First-principles data

Compound & Symmetry & Case & Theory & Remark & Formation energy E_f [eV] \\
\hline
HfTa4C5 & Immm & neutral Ta vacancy (site 1 of 2), 30-atom cell, from the pure elements & PET-OMat-S (machine-learned potential) & - & 4.14 \\
GaIn2ScO6 & #146 & neutral In on the Sc site, 40-atom simulation cell, with respect to the elemental phases & MACE-MPA-0 (machine-learned potential) & - & 4.76 \\
LiNaI6O16 & #81 & neutral O vacancy (site 2 of 4), 24-atom simulation cell, with respect to the elemental phases & r2SCAN & doubtful: it includes the strain energy of another functional's geometry & 1.67 \\
ZrHfO4 & #115 & neutral Zr self-interstitial, 24-atom simulation cell, with respect to the elemental phases & rev-vdW-DF2 & doubtful: it includes the strain energy of another functional's geometry & 3.65 \\